| formula | symmetry | system | method | remark | hole mass (harmonic mean over directions) [m_e] |
|---|---|---|---|---|---|
| orthorhombic Cd$_2$Mg$_2$S$_3$Se | Pmm2, No. 25 | - | DFT-r2SCAN | doubtful | 0.522 |
| Sc3GaAl4N8 | Cm | -2% biaxial strain in the (010) plane | DFT-PBEsol | doubtful | 2.962 |